Calculated properties

SrPb2Se3 (space group Immm) by LDA => conduction-band effective mass 0.19 mₑ
YAu3 (space group Pmmn), Zn substituting for Au (site 1 of 2), 1 in 24 by GGA-PBEsol => electronic DOS in a window of about ±0.4 eV centered on the Fermi energy 0.351 states/eV per atom
L12 TiAl3 (space group Pm-3m), Co substituting for Ti, 1 in 8 by LDA (remark: doubtful: it includes the strain energy of another functional's geometry) => energy of substitution 1.1 eV
GdNiO3 (space group Pnma) by r²SCAN => electronic DOS in a window of about ±0.4 eV centered on the Fermi energy 0.126 states/eV per atom, spin polarisation in the vicinity of the Fermi level 98.19 %, largest on-site spin moment 6.922 Bohr magnetons
Ca2CuFeO3Se (space group P4/nmm) by r²SCAN => electronic DOS in a window of about ±0.4 eV centered on the Fermi energy 0.145 states/eV per atom, spin polarisation in the vicinity of the Fermi level -41.18 %, Hill-averaged shear modulus G_H 52.05 GPa, E_Hill 132.5 GPa, elastic modulus C11 178.9 GPa, elastic modulus C12 74.77 GPa
(001)-oriented LaRhGe2 surface (space group Cmcm), 8.7 Å slab by HSE => electronic DOS in a window of about ±0.2 eV centered on the Fermi energy 0.444 states/eV per atom
KLaSSe (space group R3m) by GAM => average electronic part of the relative permittivity 4.883, n_∞ (orientational average) 2.210, birefringence n_∥ − n_⊥ relative to the optic axis -0.341
WRh2Co, (100) film, about 8 Å thick ({0001} on the underlying hexagonal axes), with Ir for the outermost Co by GAM (remark: doubtful) => work function Φ 5.1 eV
Sc3Zr3MnSb2 (space group P-62m), neutral Sb vacancy defect (VSb), 27-atom cell, μ_i = μ_i(pure element) by GGA-PBEsol (remark: doubtful: it relaxed to a cell whose proportions differ from the given one's by over 8%) => E_form 3.7 eV
Y2Pt2In (space group P4/mbm), (100) surface, 7.7 Å film by r²SCAN => average distance from each atom to its closest neighbor 2.849 Å, extent of the slab's atomic coordinates along the surface normal 6.181 Å, separation of the closest pair of atoms 2.807 Å
Pd5Ni7, slab cut parallel to the (100) plane, t_film ≈ 12 Å, surface ∥ parent {10-12}_hex by HSE (remark: doubtful) => work function Φ 4.4 eV
Ir4Ru5 (space group I4/mmm) by HSE => electronic DOS in a window of about ±0.4 eV centered on the Fermi energy 0.714 states/eV per atom